Q: What does r²SCAN give for the 121Sb Mössbauer spectrum of Nb5Ga2Sb (space group I4/mcm)?
A: The antimony isomer shift referenced to InSb is 2.80 mm/s, the signed quadrupole coupling constant (QCC) of Sb is -3.32 mm/s, the main component V_zz of the EFG tensor at Sb is 7.58 ×10²¹ V/m² and the asymmetry parameter of the electric field gradient at Sb is 0.00.

Q: What does r²SCAN give for Sb-121 Mossbauer data on tetragonal magnesium palladium antimonide Mg3Pd12Sb (space group P4/mmm, No. 123)?
A: The antimony isomer shift referenced to InSb is 0.20 mm/s, the signed quadrupole coupling constant (QCC) of Sb is -0.46 mm/s, the main component V_zz of the EFG tensor at Sb is 1.06 ×10²¹ V/m² and the asymmetry parameter of the electric field gradient at Sb is 0.00.

Q: What does r2SCAN+rVV10 give for Sb-121 Mossbauer data on rhombohedral AcBaSbTe (space group R3m, No. 160)?
A: The antimony isomer shift referenced to InSb is 1.19 mm/s, the signed quadrupole coupling constant (QCC) of Sb is -1.05 mm/s, the main component V_zz of the EFG tensor at Sb is 2.40 ×10²¹ V/m² and the asymmetry parameter of the electric field gradient at Sb is 0.00.

Q: What does r2SCAN+rVV10 give for Sb-121 Mossbauer data on monoclinic InSbSe4 (space group P2/m, No. 10)?
A: The antimony isomer shift referenced to InSb is 0.98 mm/s, the signed quadrupole coupling constant (QCC) of Sb is 1.47 mm/s, the main component V_zz of the EFG tensor at Sb is -3.34 ×10²¹ V/m² and the asymmetry parameter of the electric field gradient at Sb is 0.08.

Task: estimate the r²SCAN result for Sb-121 Mossbauer data on cubic Sc3BSb (space group Pm-3m, No. 221).
Answer: antimony isomer shift referenced to InSb 1.83 mm/s and signed quadrupole coupling constant (QCC) of Sb 0.00 mm/s

Task: estimate the r2SCAN+rVV10 result for Sb-121 Mossbauer data on rhombohedral Ag3SbTe3 (space group R-3, No. 148).
Answer: antimony isomer shift referenced to InSb -6.45 mm/s, signed quadrupole coupling constant (QCC) of Sb -0.23 mm/s, main component V_zz of the EFG tensor at Sb 0.52 ×10²¹ V/m² and asymmetry parameter of the electric field gradient at Sb 0.00

Task: estimate the r2SCAN+rVV10 result for Sb-121 Mossbauer data on orthorhombic Ba4SbOTe (space group Cmcm, No. 63).
Answer: antimony isomer shift referenced to InSb 1.29 mm/s, signed quadrupole coupling constant (QCC) of Sb -1.90 mm/s, main component V_zz of the EFG tensor at Sb 4.34 ×10²¹ V/m² and asymmetry parameter of the electric field gradient at Sb 0.77

Q: What does r²SCAN give for the 121Sb Mössbauer spectrum of Ca2Pd6Sb (space group C2/m)?
A: The antimony isomer shift referenced to InSb is 2.10 mm/s, the signed quadrupole coupling constant (QCC) of Sb is 5.43 mm/s, the main component V_zz of the EFG tensor at Sb is -12.4 ×10²¹ V/m² and the asymmetry parameter of the electric field gradient at Sb is 0.43.

Q: What does r2SCAN+rVV10 give for Sb-121 Mossbauer data on cubic KFr2SbBr6 (space group Fm-3m, No. 225)?
A: The antimony isomer shift referenced to InSb is -10.06 mm/s and the signed quadrupole coupling constant (QCC) of Sb is 0.00 mm/s.

Task: estimate the r²SCAN result for Sb-121 Mossbauer data on triclinic gold gallium antimonide AuGaSb (space group P-1, No. 2).
Answer: antimony isomer shift referenced to InSb -2.10 mm/s, signed quadrupole coupling constant (QCC) of Sb 3.32 mm/s, main component V_zz of the EFG tensor at Sb -7.56 ×10²¹ V/m² and asymmetry parameter of the electric field gradient at Sb 0.88

Task: estimate the r2SCAN+rVV10 result for Sb-121 Mossbauer data on monoclinic KSbBr4 (space group C2/c, No. 15).
Answer: antimony isomer shift referenced to InSb -9.49 mm/s, signed quadrupole coupling constant (QCC) of Sb 0.81 mm/s, main component V_zz of the EFG tensor at Sb 1.84 ×10²¹ V/m² and asymmetry parameter of the electric field gradient at Sb 0.99

Q: What does r²SCAN give for Sb-121 Mossbauer data on monoclinic BiSbO4 (space group P21/c, No. 14)?
A: The antimony isomer shift referenced to InSb is 7.57 mm/s, the signed quadrupole coupling constant (QCC) of Sb is 6.66 mm/s, the main component V_zz of the EFG tensor at Sb is -15.2 ×10²¹ V/m² and the asymmetry parameter of the electric field gradient at Sb is 0.16.

Q: What does r2SCAN+rVV10 give for Sb-121 Mossbauer data on rhombohedral KSbTe2S6 (space group R3, No. 146)?
A: The antimony isomer shift referenced to InSb is -7.24 mm/s, the signed quadrupole coupling constant (QCC) of Sb is 4.78 mm/s, the main component V_zz of the EFG tensor at Sb is -10.9 ×10²¹ V/m² and the asymmetry parameter of the electric field gradient at Sb is 0.00.

Q: What does r2SCAN+rVV10 give for Sb-121 Mossbauer data on monoclinic BiY6Sb2Se3 (space group C2/m, No. 12)?
A: The antimony isomer shift referenced to InSb is 1.69 mm/s, the signed quadrupole coupling constant (QCC) of Sb is -1.05 mm/s, the main component V_zz of the EFG tensor at Sb is 2.39 ×10²¹ V/m² and the asymmetry parameter of the electric field gradient at Sb is 0.00.

Q: What does r²SCAN give for Sb-121 Mossbauer data on triclinic TaTiSbO6 (space group P-1, No. 2)?
A: The antimony isomer shift referenced to InSb is -5.30 mm/s, the signed quadrupole coupling constant (QCC) of Sb is 15.65 mm/s, the main component V_zz of the EFG tensor at Sb is -35.7 ×10²¹ V/m² and the asymmetry parameter of the electric field gradient at Sb is 0.33.

Q: What does r2SCAN+rVV10 give for the 121Sb Mössbauer spectrum of VSbSe4 (space group C2/m)?
A: The antimony isomer shift referenced to InSb is -0.80 mm/s, the signed quadrupole coupling constant (QCC) of Sb is -0.96 mm/s, the main component V_zz of the EFG tensor at Sb is 2.19 ×10²¹ V/m² and the asymmetry parameter of the electric field gradient at Sb is 0.96.